We ran optB88-vdW on Fe2Co2Pd4As3P (space group Fmm2) (+1.2% shear strain between [010] and [001]) and found that its density of states N(E) averaged over approximately E_F ± 0.4 eV is 0.835 states/eV per atom. When Ti2WNbTe8 (space group #25) is calculated with MS0, the density of states N(E) averaged over approximately E_F ± 0.4 eV is 0.454 states/eV per atom. When RhScBaO6 (space group #163) (-3% biaxial strain in the (0001) plane) is calculated with r²SCAN (remark: doubtful: the average over energy may be far from the value at the Fermi level itself, and can even change the other way), the density of states N(E) averaged over approximately E_F ± 0.4 eV is 0.571 states/eV per atom and the degree of spin polarisation around E_F is 32.20 %. We ran r²SCAN on AuAg12Sb3 (space group #42) (remark: doubtful: the average over energy may be far from the value at the Fermi level itself, and can even change the other way) and found that its density of states N(E) averaged over approximately E_F ± 0.4 eV is 0.236 states/eV per atom. When Al7Ni2Nb2Ta (space group #8) (at 4 GPa) is calculated with HSE, the density of states N(E) averaged over approximately E_F ± 0.4 eV is 0.367 states/eV per atom. We ran BLYP on AlPd6Hf (space group #65) (P4/mmm order) and found that its density of states N(E) averaged over approximately E_F ± 0.4 eV is 0.436 states/eV per atom. We ran HSE on Sn5Mg2S5Se2 (space group #160) and found that its density of states N(E) averaged over approximately E_F ± 0.4 eV is 0.039 states/eV per atom. We ran TM on Lu3S4 (space group #220) and found that its density of states N(E) averaged over approximately E_F ± 0.4 eV is 0.534 states/eV per atom.